When an intermediate of the gas-phase ligand exchange Ti(CH3CH(CH3)O)4 + BH3 → TiH(CH3CH(CH3)O)3 + BH2OCH(CH3)2 (spin singlet, original and newly formed bonds coexisting) is calculated with PBE0-D3(BJ)//ωB97X-D3(BJ) (remark: not checked against measurements), the ΔH(298 K) relative to separated reactants is -127.0 kJ/mol. When the exit-channel complex of the gas-phase silylation Mo(N(CH3)2)4 + Si2H6 ⟶ Mo(N(CH3)2)3(SiH3) + SiH3N(CH3)2 (multiplicity = 1) is calculated with ωB97M-V//ωB97X-D3(BJ) (ωB97X-V for some structures) (remark: not checked against measurements), the ΔH(298 K) relative to separated reactants is -9.5 kJ/mol. We ran PBE0-D3(BJ)//ωB97X-D3(BJ) on the reactant complex of the gas-phase protolysis Cu(iPr-amd) + CH3CH(CH3)OH → Cu(CH3CH(CH3)O) + HiPr-amd (singlet; HiPr-amd: N,N'-diisopropylacetamidine, iPr-amd: N,N'-diisopropylacetamidinate) (remark: not checked against measurements) and found that its ΔH(298 K) relative to separated reactants is -96.8 kJ/mol. When an intermediate in the gas-phase ligand-exchange reaction ScBr3 + BCl3 → ScBr2Cl + BBrCl2 (spin singlet, original and newly formed bonds coexisting) is calculated with PW6B95-D3(BJ)//ωB97X-D3(BJ) (remark: not checked against measurements), the ΔH(298 K) relative to separated reactants is -55.2 kJ/mol. When the product complex of the gas-phase oxygen transfer WCp2 + N2O → WOCp2 + N2 (total spin 1) is calculated with PBE0-D3(BJ)//ωB97X-D3(BJ) (remark: not checked against measurements; strong spin-orbit coupling is left out), the ΔH(298 K) relative to separated reactants is -243.9 kJ/mol. When the product complex of the gas-phase protolysis Rh(C2H4)2Cp + PH3 → Rh(C2H4)2(PH2) + CpH (multiplicity = 1) is calculated with r2SCAN-D4//ωB97X-D3(BJ) (remark: not checked against measurements), the ΔH(298 K) relative to separated reactants is 26.8 kJ/mol. We ran PW6B95-D3(BJ)//ωB97X-D3(BJ) on the reactant complex of the gas-phase oxidative addition Cu(acac) + HCl → CuH(acac)Cl (singlet; acac: acetylacetonate) (remark: not checked against measurements) and found that its ΔH(298 K) relative to separated reactants is -52.2 kJ/mol. When the product complex of the gas-phase protolysis Rh(MeCp)(chd) + HBr → Rh(chd)Br + MeCpH (singlet; MeCpH: 1-methylcyclopentadiene, chd: 1,3-cyclohexadiene) is calculated with ωB97M-V//ωB97X-D3(BJ) (remark: not checked against measurements), the ΔH(298 K) relative to separated reactants is -33.0 kJ/mol. When the reactant complex of the gas-phase protolysis Ni(Me-amd)2 + HCOOH → Ni(Me-amd)(HCOO) + HMe-amd (singlet; HMe-amd: N,N'-dimethylacetamidine, Me-amd: N,N'-dimethylacetamidinate) is calculated with PW6B95-D3(BJ)//ωB97X-D3(BJ) (remark: not checked against measurements), the ΔH(298 K) relative to separated reactants is -49.5 kJ/mol. When the product complex of the vapor-phase ligand redistribution MoF5 + BCl3 → MoClF4 + BCl2F (total electron spin 1/2) is calculated with PBE0-D3(BJ)//ωB97X-D3(BJ) (remark: not checked against measurements), the ΔH(298 K) relative to separated reactants is -66.8 kJ/mol. When the product complex of the gas-phase ligand exchange PtF6 + Al(CH3)2Cl → PtClF5 + Al(CH3)2F (triplet) is calculated with PW6B95-D3(BJ)//ωB97X-D3(BJ) (remark: not checked against measurements; strong spin-orbit coupling is left out), the ΔH(298 K) relative to separated reactants is -448.4 kJ/mol. We ran PBE0-D3(BJ)//ωB97X-D3(BJ) on the product complex of the gas-phase ligand exchange VCl4 + Al(N(CH3)2)3 → V(N(CH3)2)Cl3 + Al(N(CH3)2)2Cl (total electron spin 1/2) (remark: not checked against measurements) and found that its ΔH(298 K) relative to separated reactants is -251.1 kJ/mol.